Calculated properties

We ran PBE+D3 on a sheet of gallium(II) sulfide and found that its computed VBM–CBM gap is 2.53 eV.
We ran DFT (PBEsol) on MnCoAs₂P₂ in P2/m, monoclinic (1 + 1 superlattice) and found that its computed VBM–CBM gap is 0.00 eV.